Simulation summary

PBEsol+DMFT run on Sn4InCo (P4/mmm) finished: long-time d-shell moment in the paramagnet (maximum over sites) = 0.212 μ_B, largest unscreened (instantaneous) d-shell local moment = 1.390 μ_B, mass enhancement m*/m = 1.174
PBEsol+DMFT run on hcp Ru (P63/mmc), +3% uniaxial strain along [11-20] finished: long-time d-shell moment in the paramagnet (maximum over sites) = 0.068 μ_B, largest unscreened (instantaneous) d-shell local moment = 1.589 μ_B, mass enhancement m*/m = 1.189
PBEsol+DMFT run on AgIr2Ru3 (P3m1) finished: long-time d-shell moment in the paramagnet (maximum over sites) = 0.172 μ_B, largest unscreened (instantaneous) d-shell local moment = 1.601 μ_B, mass enhancement m*/m = 1.151
PBEsol+DMFT run on InMnSn (P4/nmm) finished: long-time d-shell moment in the paramagnet (maximum over sites) = 3.391 μ_B, largest unscreened (instantaneous) d-shell local moment = 3.559 μ_B